First-principles data

## H/Ge(100)-(2×1) at one H per dimer atom, reaction Ge-H* + BuSH → Ge-SBu* + H2 (BuSH = butanethiol), surface cell area 1.28 nm², p = 10 Pa
transition-state theory on r²SCAN+rVV10 results
remark: not checked against measurements
log10 of the product desorption prefactor in s⁻¹ (250 °C): 12.5
log10[k_des(product) (s⁻¹)] at 250 °C: 12.9

## amorphous HfO2 with 6.7 OH per 100 Å² of surface, reaction [C2H5O]* + Ru(tmm)(CO)3 → [C2H5O]Ru(tmm)(CO)2* + CO (Ru(tmm)(CO)3 = tricarbonyl(trimethylenemethane)ruthenium) at a full inhibitor layer of ethanol (bound by EtOH + OH* → C2H5O* + H2O; 5.9 per nm²), surface cell area 1.19 nm², p = 10 Pa
transition-state theory on r²SCAN+rVV10 results
remark: not checked against measurements; one patch of a glass that a learned potential made; with estimated vibrations
log10 of the product desorption prefactor in s⁻¹ (250 °C): 13.9